{"compound": "BF₃ on Rh(100)", "method": "rev-vdW-DF2", "remark": "this method missed its lab check on binding energies", "harmonic ΔG_ads at 200 °C, 10 Pa [eV]": 0.83, "harmonic ΔG_ads at 300 °C, 10 Pa [eV]": 1.03, "harmonic ΔG_ads at 400 °C, 10 Pa [eV]": 1.22}
{"compound": "cyclo[CH(CH₃)CH₂CH₂CH₂CH₂] on the Al-terminated D0₂₃-ZrAl₃ (110) facet", "method": "rev-vdW-DF2", "remark": "this method missed its lab check on binding energies", "harmonic ΔG_ads at 200 °C, 10 Pa [eV]": 0.69, "harmonic ΔG_ads at 300 °C, 10 Pa [eV]": 0.92, "harmonic ΔG_ads at 400 °C, 10 Pa [eV]": 1.16}
{"compound": "Al(CH₃)₃ on θ-CuAl₂(101), Al/Cu termination", "method": "rev-vdW-DF2", "remark": "this method missed its lab check on binding energies; some starts fell apart, so it may be short-lived", "harmonic ΔG_ads at 200 °C, 10 Pa [eV]": 0.44, "harmonic ΔG_ads at 300 °C, 10 Pa [eV]": 0.70, "harmonic ΔG_ads at 400 °C, 10 Pa [eV]": 0.96}
{"compound": "Cu(acac)2 adsorbed on Al/Cu-terminated η2-CuAl(001) (axes b < c < a)", "system": "acac: acetylacetonate", "method": "RPBE//rev-vdW-DF2", "remark": "the same calculation in rev-vdW-DF2 missed its lab check on binding energies", "harmonic ΔG_ads at 200 °C, 10 Pa [eV]": -0.88, "harmonic ΔG_ads at 300 °C, 10 Pa [eV]": -0.59, "harmonic ΔG_ads at 400 °C, 10 Pa [eV]": -0.30}
{"compound": "AlH₂(N(CH₃)₂) on Ni₂Al₃(101̄1), Al termination", "method": "r2SCAN+rVV10//rev-vdW-DF2", "remark": "the same calculation in rev-vdW-DF2 missed its lab check on binding energies", "harmonic ΔG_ads at 200 °C, 10 Pa [eV]": -1.47, "harmonic ΔG_ads at 300 °C, 10 Pa [eV]": -1.19, "harmonic ΔG_ads at 400 °C, 10 Pa [eV]": -0.92}
{"compound": "Mo(PF₃)₆(ads) on β-Mo₂N(001) (Mo/N-term.)", "method": "r2SCAN+rVV10//rev-vdW-DF2", "remark": "the same calculation in rev-vdW-DF2 missed its lab check on binding energies", "harmonic ΔG_ads at 200 °C, 10 Pa [eV]": 0.46}
{"compound": "Al(EtCp)(CH3)2 adsorbed on Al-terminated NiAl(100)", "method": "r2SCAN+rVV10//rev-vdW-DF2", "remark": "the same calculation in rev-vdW-DF2 missed its lab check on binding energies; an adsorbate's ring lies on the surface, and has nearly left its metal", "harmonic ΔG_ads at 200 °C, 10 Pa [eV]": -1.44, "harmonic ΔG_ads at 300 °C, 10 Pa [eV]": -1.10, "harmonic ΔG_ads at 400 °C, 10 Pa [eV]": -0.76}
{"compound": "SiH₂Br₂ adsorbate on Mo₅Si₃(110), Si-terminated", "method": "RPBE//rev-vdW-DF2", "remark": "the same calculation in rev-vdW-DF2 missed its lab check on binding energies", "harmonic ΔG_ads at 200 °C, 10 Pa [eV]": 0.77, "harmonic ΔG_ads at 300 °C, 10 Pa [eV]": 1.03, "harmonic ΔG_ads at 400 °C, 10 Pa [eV]": 1.29}
{"compound": "SiBrI₃ adsorbed on C49 TiSi₂(021) with Si termination (a < c < b setting)", "method": "r2SCAN+rVV10//rev-vdW-DF2", "remark": "the same calculation in rev-vdW-DF2 missed its lab check on binding energies; some starts fell apart, so it may be short-lived", "harmonic ΔG_ads at 200 °C, 10 Pa [eV]": 0.78, "harmonic ΔG_ads at 300 °C, 10 Pa [eV]": 1.05, "harmonic ΔG_ads at 400 °C, 10 Pa [eV]": 1.32}
{"compound": "ZrF₃ adsorbed on Si-terminated ZrSi₂(021) (axes c < a < b)", "method": "rev-vdW-DF2", "remark": "this method missed its lab check on binding energies", "harmonic ΔG_ads at 200 °C, 10 Pa [eV]": -1.63, "harmonic ΔG_ads at 300 °C, 10 Pa [eV]": -1.35, "harmonic ΔG_ads at 400 °C, 10 Pa [eV]": -1.07}
{"compound": "HfF₄ bound to the Si-terminated (210) face of HfSi (unit cell with b < c < a)", "method": "rev-vdW-DF2", "remark": "this method missed its lab check on binding energies", "harmonic ΔG_ads at 200 °C, 10 Pa [eV]": -0.91, "harmonic ΔG_ads at 300 °C, 10 Pa [eV]": -0.64, "harmonic ΔG_ads at 400 °C, 10 Pa [eV]": -0.38}
{"compound": "TiF₃ adsorbate on the Si/Ti-terminated Ti₅Si₃(0001) facet", "method": "rev-vdW-DF2", "remark": "this method missed its lab check on binding energies; the program warned about an electronic state", "harmonic ΔG_ads at 200 °C, 10 Pa [eV]": -2.16, "harmonic ΔG_ads at 300 °C, 10 Pa [eV]": -1.88, "harmonic ΔG_ads at 400 °C, 10 Pa [eV]": -1.60}